DFT results

Calculations on Ta₂NbSi₆ (C222, orthorhombic) with SevenNet-l3i5 (machine-learned potential) yield a lowest optical-branch frequency at the BZ center (negative for an imaginary mode) of 107.8 cm⁻¹.
With PET-MAD-S 1.6 (machine-learned potential), we obtain for InGaNAs (P3m1, trigonal) a lowest optical-branch frequency at the BZ center (negative for an imaginary mode) of 77.35 cm⁻¹.
With SevenNet-0 (machine-learned potential), we obtain for β-Sn3N4 (P63/m) a lowest optical-branch frequency at the BZ center (negative for an imaginary mode) of 54.11 cm⁻¹.
Calculations on ScIn₃C₃ (P6̄m2, hexagonal) with PET-OMat-S (machine-learned potential) yield a lowest optical-branch frequency at the BZ center (negative for an imaginary mode) of 45.41 cm⁻¹.
With PBEsol, we obtain for InAl4P5 (R3m) a lowest optical-branch frequency at the BZ center (negative for an imaginary mode) of 48.82 cm⁻¹.
With PBEsol, we obtain for KLaTi₂O₆ (I4̄2m, tetragonal) a lowest optical-branch frequency at the BZ center (negative for an imaginary mode) of -56.52 cm⁻¹.
Calculations on CoCu₂ (P3̄m1, trigonal) with MACE-MPA-0 (machine-learned potential) yield a lowest optical-branch frequency at the BZ center (negative for an imaginary mode) of 94.82 cm⁻¹.
Calculations on Al₅PAs₄ (Cm, monoclinic) with PBEsol yield a lowest optical-branch frequency at the BZ center (negative for an imaginary mode) of 83.05 cm⁻¹.
Calculations on ScInN₂ (R3̄m, rhombohedral) with PBE yield a lowest optical-branch frequency at the BZ center (negative for an imaginary mode) of 123.8 cm⁻¹.
Calculations on In2PSb (R-3m) with SevenNet-l3i5 (machine-learned potential) yield a lowest optical-branch frequency at the BZ center (negative for an imaginary mode) of 47.10 cm⁻¹.
With PET-MAD-S 1.6 (machine-learned potential), we obtain for RuPdGeSi (P2₁, monoclinic) a lowest optical-branch frequency at the BZ center (negative for an imaginary mode) of 81.98 cm⁻¹.
With SevenNet-0 (machine-learned potential), we obtain for Zr₂CO (R3̄m, rhombohedral) a lowest optical-branch frequency at the BZ center (negative for an imaginary mode) of 146.9 cm⁻¹.
With PBE, we obtain for Ni2Ge3 (P-3m1) a lowest optical-branch frequency at the BZ center (negative for an imaginary mode) of 64.37 cm⁻¹.
With PET-OMAD-S (machine-learned potential), we obtain for WMoN₂ (Pmm2, orthorhombic) a lowest optical-branch frequency at the BZ center (negative for an imaginary mode) of 84.61 cm⁻¹.
Calculations on MnFe₃B₂ (Fmm2, orthorhombic) with PET-OMat-S (machine-learned potential) yield a lowest optical-branch frequency at the BZ center (negative for an imaginary mode) of 132.9 cm⁻¹.
Calculations on In2Ga3As5 (Cm) with PBEsol yield a lowest optical-branch frequency at the BZ center (negative for an imaginary mode) of 47.80 cm⁻¹.